Simulation summary

Formula & Space group & System & Method & Remark & Result \\
\hline
initially clean Pt(110) after adsorption of 6.9 Cl atoms per nm² & - & removal of one surface atom as PtCl4(g), simulation cell with a 0.87 nm² cross-section parallel to the surface & r2SCAN+rVV10 & not checked against measurements; an upper bound; its electronic state is in doubt; r2SCAN+rVV10's magnetism here may be an artefact & ΔE_rem (minimum over sites found, any ligands supplied by the surface) 6.31 eV \\
HfO2, tetragonal, S.G. P42/nmc, 6.25% of cation sites occupied by Ti & - & film constrained in plane to the (111) net of the polar phase, biaxially strained by -3%, own lowest-energy orientation, alloy modeled by one Hf30Ti2O64 SQS & PBEsol & the same calculation in r2SCAN+rVV10 missed its lab check; the tetragonal cell is distorted, and is tetragonal only on average; linear only in small fields & ⟨ε^S⟩, static relative permittivity 47.3; static relative permittivity perpendicular to the film plane, strain held fixed, 4-fold axis inclined about 55° to the normal 61.7; smallest principal value of εr^S (static) 16.4; median principal value of the static relative permittivity tensor, constant strain 42.7; largest principal static dielectric constant at fixed strain 82.7 \\
PtPb2 & #140 & crystal structure from r2SCAN & PBEsol + Boltzmann transport with a constant relaxation time & the same calculation in r2SCAN missed its lab check on Hall coefficients for a constant mean free path; the mean Hall coefficient's sign depends on the scattering that is assumed & ordinary Hall coefficient R0 at 295 K in a weak field parallel to a (negative for electron-like carriers) 0.165 ×10⁻¹⁰ m³/C; ordinary weak-field Hall coefficient at 295 K with the field along the c axis (negative for electron-like carriers) -1.25 ×10⁻¹⁰ m³/C; direction-averaged ordinary low-field Hall coefficient RH at 295 K (negative for electrons) -0.308 ×10⁻¹⁰ m³/C \\
the gas-phase dissociative ionization e⁻ + Zr(MeCp)Me(OMe) → ZrMe(OMe)⁺ + MeCp + 2 e⁻ & - & - & PBE0-D3(BJ)//ωB97X-D3(BJ) & not checked against measurements & thermochemical reaction threshold ΔE(0 K) 10.39 eV \\
lutetium–gold neutral-atom pair in isolation & - & lowest-energy state found, with respect to the isolated atoms & scalar-relativistic PBE0 & not checked against measurements & pair potential V(r) at r = 0.45 Å 7432.7 eV; pair potential V(r) at r = 0.5 Å 5229.3 eV; pair potential V(r) at r = 0.6 Å 2646.1 eV; pair potential V(r) at r = 0.7 Å 1441.5 eV; pair potential V(r) at r = 0.8 Å 820.8 eV; pair potential V(r) at r = 0.9 Å 481.4 eV \\
HfZrO4 & Pc & La on Zr's site, polar orthorhombic phase, Hf and Zr in alternate (001) planes, charge +1, spin 1, about C1 symmetry, nucleus: Hf with 7 O at 2.02 to 2.27 Å, 7.73 Å from the atom with the most spin & DD-PBE0 on HSE06 geometries & a lower, rearranged state exists; the defect's images may have set the spin's place & net spin within the atom's Voronoi cell 0.008 electrons \\
ordered Ge0.25Si0.75 & #115 & K replacing Si, ordered alloy, Wyckoff position 2g with 2 Si and 2 Ge neighbors at an average distance of 2.38 Å & HSE06 & may be too deep; this method missed its lab check & (+1/0) thermodynamic transition level above the valence band edge 0.19 eV; (+1/0) thermodynamic transition level below the conduction band edge 0.73 eV \\
Cu2O(100) with a bridging OH density of 5.6 nm⁻², as a model of the native oxide on Cu & - & reaction O-H* + Hf(NO3)4 → O-Hf(NO3)3* + HNO3, A = 1.43 nm², P = 10 Pa & transition-state theory on HSE06-D3(BJ)//r2SCAN+rVV10 & r2SCAN+rVV10 missed its lab check on sticking probabilities & log10 of the site-normalised net rate (s⁻¹) at 150 °C, parallel reactions not considered 4.1; log10 of the site-normalised net rate (s⁻¹) at 250 °C, parallel reactions not considered 4.0; log10 of the site-normalised net rate (s⁻¹) at 350 °C, parallel reactions not considered 4.0; log10 of the site-normalised net rate (s⁻¹) at 450 °C, parallel reactions not considered 4.0 \\